We ran r2SCAN+rVV10 on PbS$_3$Sn (space group Pnma, no. 62) and found that its calculated density is 5.71 g/cm³ and its crystal binding energy relative to isolated atoms is 3.72 eV/atom. When it is measured, the density is 6.01 g/cm³ (orthorhombic, calculated from X-ray cell). When NaS$_4$YZr (space group Imma, no. 74) is calculated with HSE06, the calculated VBM–CBM gap is 2.14 eV.